{"formula": "cubic MgIrCuZn", "sg": "F-43m", "xc": "r2SCAN", "reflectance (450 nm) [%]": 53, "reflectance (550 nm) [%]": 64, "reflectance (633 nm) [%]": 66, "reflectance (650 nm) [%]": 66}